With r2SCAN with semicore states, we obtain for an O atom (bonded to 2 In and 1 Ga at 1.85 to 2.09 Å) in low-density a-InGaZnO4 (ρ = 5.53 g/cm³) (defect-free, quenched sample 3) (remark: such values missed their lab check; a learned potential made the glass) a ¹⁷O quadrupolar coupling constant C_Q of 6.22 MHz.
Calculations on an O atom (bonded to 1 In, 2 Ga and 1 Zn at 1.84 to 2.44 Å) in amorphous In-Ga-Zn-O (In:Ga:Zn = 2:1:1) (defect-free, quenched sample 2) with r²SCAN (remark: such values missed their lab check; a learned potential made the glass) yield a ¹⁷O quadrupolar coupling constant C_Q of -3.43 MHz and a quadrupole asymmetry parameter η of 0.80.
With LAK on r2SCAN geometries, we obtain for an O atom (bonded to 4 Ga; 3.60 Å from the defect) at an O vacancy holding one H (charge -1; as H on metal; the missing O was bonded to 3 Ga; nearest metals Ga at 1.8 Å, Ga at 2.2 Å, Ga at 2.4 Å, Ga at 2.8 Å and Zn at 3.2 Å) in amorphous In-Ga-Zn-O (In:Ga:Zn = 1:4:1) (remark: such values missed their lab check; a learned potential made the glass; it may ionize in a larger cell; metals trap two of the electrons, and in HSE06 such forms are almost never as stable as charge +1) a ¹⁷O quadrupolar coupling constant C_Q of 2.55 MHz.
Calculations on an O atom (bonded to 1 In, 1 Ga and 1 Zn; 3.01 Å from the defect) at an O vacancy holding two H (charge 0; as two H on metals; the missing O was bonded to 1 In and 2 Zn; nearest metals Zn at 2.2 Å, In at 2.2 Å, Zn at 2.4 Å, In at 2.9 Å and Zn at 3.2 Å) in amorphous In-Ga-Zn-O (In:Ga:Zn = 2:1:3) with HSE06 on r2SCAN geometries (remark: such values missed their lab check; a learned potential made the glass) yield a ¹⁷O quadrupolar coupling constant C_Q of 5.22 MHz.